DFT results

We ran DFT-PBE on a neutral O-site vacancy (next to 3 Mg and 1 Zn) in ordered Mg₀.₅Zn₀.₅O [No. 160] (28-atom host supercell, chemical potentials taken from the elemental phases) (remark: doubtful: it includes the strain energy of another functional's geometry) and found that its formation enthalpy is 5.3 eV.